compound; space group; system; theory; remark; calculated bandgap energy [eV]; experimental value
AgGaSnSe4; I-4; -; HSE; -; 1.84; AgGaSnSe4 (tetragonal): band gap = 1.7 eV
willemite-II Si₃N₄; -; -; HSE; -; 5.52; Si3N4 (amorphous): band gap = 5.0 eV (stoichiometric)
LaMoN3; R3c; -; DD-r2SCANH with spin-orbit coupling; -; 1.83; -
hexagonal BaCaSn; P6̄2m; -; HSE; -; 0.00; -
zincblende BeS; F4̄3m; -; HSE; -; 4.07; band gap = 5.5 eV
monoclinic La₈Ru₃I₂Cl₂; C2/m; -; r2SCAN+rVV10; -; 0.00; -
hexagonal HgHfF₆; P6̄; -; HSE; -; 5.67; -
orthorhombic Ag₂BiTeI₃; Amm2; -; r2SCAN+D4; -; 1.62; -
Mn3Fe2Si3; P63/mcm; -; r²SCAN; -; 0.00; -
Ag3NbSe4; P-43m; start: r²SCAN; GW (G0W0@r2SCAN); -; 2.47; -
monoclinic Li₄(PO₄)F; P2₁; -; HSE; -; 8.19; -
cubic Mn₃N₄; Fd3̄m; -; r²SCAN; -; 0.00; -
monoclinic Rb₂ZnI₄; P2₁/m; -; HSE; -; 4.16; -
rhombohedral Ti₅Rh₆Sn₆; R3̄m; -; r²SCAN; -; 0.00; -
monoclinic TlAuI₂; C2/m; -; HSE; -; 3.54; -
orthorhombic KPdCl₃; Pnma; -; r²SCAN; -; 0.00; -
orthorhombic CaAlF₅; C222₁; -; HSE; -; 9.60; -
orthorhombic CsRbWO₄; Pnma; -; HSEsol; -; 6.35; -
orthorhombic HoOCl; Pmmn; -; r2SCAN+rVV10; 4f levels left out; 5.55; -
trigonal Ga₂SnS₄; P3m1; -; HSE; -; 1.47; -
hexagonal LiBa₂AuBi₂; P6̄m2; -; HSE; -; 0.00; -
rhombohedral K₃Ag₃Bi₂; R3̄m; -; HSE; -; 1.48; -
monoclinic OsI₂F₄; C2/m; -; r²SCAN; -; 0.35; -
hexagonal PtB; P6₃/mmc; -; r²SCAN; -; 0.00; -